formula	symmetry	case	functional	remark	result
In2SeS	#156	(11-20) surface plane	r2SCAN+rVV10	perhaps lowered by a distortion	surface energy 0.4 J/m²
Ta3AlSi5	#5	(1 1 0) surface plane	DFT-PBEsol	-	surface energy 2.5 J/m²
Ac2O3 (actinium(III) oxide)	#164	non-spin-polarized	DFT-r2SCAN	-	energy of formation -3.6 eV per atom
Nb2Al2C	#164	(01-13) surface plane	DFT-r2SCAN	-	work function 4.2 eV